InSc$_{2}$N$_{3}$ (space group P4/mmm), +3% uniaxial deformation along [001]
functional: PBEsol
mean transverse strain: -0.683 %

θ-TaN (space group P$\bar{6}$m2), +2.4% uniaxial deformation along [0001]
functional: PBE
mean transverse strain: -0.385 %

ordered CdS$_{0.5}$Se$_{0.5}$ (space group P3m1), +0.75% uniaxial deformation along [0001]
functional: PBE
mean transverse strain: -0.227 %

SnBi2Te4 (space group I-4m2), +1% uniaxial strain along [001]
functional: PBE
mean transverse strain: -0.033 %

NbTa$_{4}$HfC$_{6}$ (space group P3m1), -2.4% uniaxial deformation along [11$\bar{2}$0]
functional: PBEsol
mean transverse strain: 0.598 %

Pt$_{3}$VSe$_{8}$ (space group P$\bar{3}$m1), +2% uniaxial deformation along [1$\bar{1}$00]
functional: PBE+D3(BJ)
mean transverse strain: -0.708 %

Mo$_{2}$WN$_{3}$ (space group P$\bar{3}$m1), +1% uniaxial deformation along [0001]
functional: r2SCAN
mean transverse strain: -0.295 %

Mo$_{3}$WSe$_{2}$Te$_{6}$ (space group P3m1), +1.5% uniaxial deformation along [0001]
functional: rVV10
mean transverse strain: -0.119 %